crystal, symmetry, case, theory, remark, E_f [eV]
ordered HgS₀.₂₅Te₀.₇₅, Pmm2, "neutral Hᵢ, 32-site supercell, all Δμ = 0 relative to the elemental phases", r2SCAN+D3(BJ), doubtful: it includes the strain energy of another functional's geometry, 0.71